[r2SCAN+U] monoclinic Tl3CeBr6 (space group P21/c): site moments (Ce) = 1.01 μB
[r²SCAN] Ba2LaPdO6 (space group Fm-3m): site moments (Pd) = 0.34 μB, site moments (O) = 0.09 μB
[r²SCAN] trigonal Cs3Ag2CuF9 (space group P-3m1): site moments (Ag) = -0.16 μB, site moments (Cu) = 1.03 μB
[r2SCAN+U] triclinic Ca2NiTe4O10Cl2 (space group P-1): site moments (Ni) = 1.67 μB, site moments (Cl) = 0.04 μB
[r²SCAN] LiCdZnF6 (space group P42nm): site moments (Cd) = 0.10 μB, site moments (Zn) = 0.20 μB
[r²SCAN] CeGdAs (space group I4/mmm): site moments (Gd) = 7.26 μB, site moments (As) = -0.07 μB
[r²SCAN] Ba4RhSn (space group C2/c): site moments (Sn) = 0.03 μB
[r²SCAN] tetragonal Zr4CuAl (space group P4/mcc): site moments (Zr) = 0.06 μB